{"formula": "Q³ α-cristobalite SiO₂(101) surface (4.9 SiOH nm⁻²)", "case": "band of the Si-O stretch of O bonded to Hf and Si (mixed with the C-C stretch of CH3 bonded to C; one mode per cell) at the reacting site after the step O-H* + Hf(NEt2)4 → O-Hf(NEt2)3* + HNEt2, simulation cell of 1.6 nm²", "xc": "r2SCAN+rVV10", "remark": "such values missed their lab check in r2SCAN+rVV10; the product may have lower forms", "harmonic normal-mode frequency [cm⁻¹]": 1065}